Rb₃Sc₂AlSb₃H₃ [No. 146] / r²SCAN0 / volume 29.7 A^3/atom
MgSc₂Au [No. 123] / HSE03+SOC / volume 21.1 A^3/atom
ZrRhPtAu [Pmmm] / PBEsol / volume 16.0 A^3/atom
BaAuCu [No. 187] / PET-OMat-S (machine-learned potential) / volume 27.2 A^3/atom
MgCdZnS₃ [No. 160], uniaxial strain ε = +2% along [112̄0] / SevenNet-0 (machine-learned potential) / volume 23.3 A^3/atom
Zr₃Mn₃Co₃Si₂Ge [No. 44] / PBEsol / volume 12.9 A^3/atom
MoReSi [No. 189] / BEEF-vdW / volume 14.3 A^3/atom
CdBe₃S₃Se [No. 25], uniaxial strain ε = +1.5% along [100] / HSE06 / volume 17.5 A^3/atom